Computed values

## Sc<sub>6</sub>MgRu<sub>5</sub> (Immm)
r2SCAN results
computed electronic band gap: 0.00 eV

## barium squarate (I4/mcm)
evGW0 from r2SCAN results
lowest direct quasiparticle bandgap at the evGW₀ level: 6.04 eV